r2SCAN+rVV10 predicts that the reaction Se-Se + H2 → Se-H + H-Se of one molecule with one Se-Se bond in amorphous As2Se3 (at one 2.36 Å bond picked as typical, with the attacked Se bonded to 1 Se and 1 As, and the leaving Se to 1 Se and 1 As at an angle of 108° to the bond, with the molecule beside it, before it reacts) (remark: a learned potential made the glass) has a Bader charge on the attacked Se atom of -0.20 e, a QTAIM charge of the leaving Se atom of -0.16 e, a Bader charge on the attacking H atom of the molecule of 0.01 e and a net Bader charge on the transferring H of -0.06 e.